First-principles data

Task: estimate the r2SCAN result for CoNi3Si4 (R3).
Answer: DOS near E_F (about ±0.4 eV) 0.278 states/eV per atom

Task: estimate the HSE06@PBE result for a 2D sheet of Bi1 S3 Sb1 (R3m) (3L) (remark: doubtful).
Answer: electron affinity χ 5.03 eV